DFT results

Formula	Space group	System	Theory	Result
ordered Mg0.4Cd0.6S0.8Se0.2	R3m, #160	+1.5% biaxial (10-10) strain at constant perpendicular cell length	PBEsol	energy difference ΔE with respect to the unstrained lattice 4.284 meV per atom; average in-plane normal stress (+ tensile, − compressive) 1.814 GPa
BaCaMgTe3	Cmcm, #63	-3% (100) biaxial strain	r2SCAN	energy difference ΔE with respect to the unstrained lattice 9.579 meV per atom; average in-plane normal stress (+ tensile, − compressive) -1.534 GPa
cubic rhenium trioxide	Pm-3m, #221	uniaxial strain ε = +1.5% along [111]	MACE-MPA-0 (machine-learned potential)	energy difference ΔE with respect to the unstrained lattice 1.588 meV per atom; uniaxial tensile stress (negative in compression) 2.528 GPa
Zr3GeO8	I-42m	+2% biaxial strain in the (110) plane, other dimensions held	PBEsol	energy difference ΔE with respect to the unstrained lattice 12.13 meV per atom; average in-plane normal stress (+ tensile, − compressive) 8.483 GPa